{"formula": "intermetallic Ir₂CuZn", "sg": "P4mm, tetragonal", "xc": "DFT (PBEsol)", "volume [Å³/atom]": 13.3}
{"formula": "yttrium erbium nickel silicide (YErNi₆Si₄)", "sg": "P6/mmm, hexagonal", "xc": "HSE06 hybrid DFT", "remark": "not the ground state; doubtful: the cells may be in different spin or electronic states, so their differences needn't come from the stated change", "volume [Å³/atom]": 13.8}
{"formula": "GeBiTe₃", "sg": "P2₁/m, monoclinic", "xc": "DFT-LDA", "volume [Å³/atom]": 29.3}
{"formula": "strontium silver copper antimonide (SrAgCu₂Sb₂)", "sg": "P3̄m1, trigonal", "xc": "r2SCAN meta-GGA", "volume [Å³/atom]": 22.2}
{"formula": "intermetallic CaRhZn₂", "sg": "Cmcm, orthorhombic", "xc": "HSEsol+SOC", "volume [Å³/atom]": 18.6}
{"formula": "ScHCl", "sg": "R3̄m, rhombohedral", "xc": "vdW-DF-C09", "volume [Å³/atom]": 14.9}
{"formula": "rubidium gold bromide (Rb₃AuBr₂)", "sg": "Immm, orthorhombic", "xc": "MACE-MPA-0 (machine-learned potential)", "volume [Å³/atom]": 42.3}
{"formula": "LiTiCo4Si2", "sg": "P4/mmm", "xc": "PET-OMat-S (machine-learned potential)", "volume [Å³/atom]": 11.0}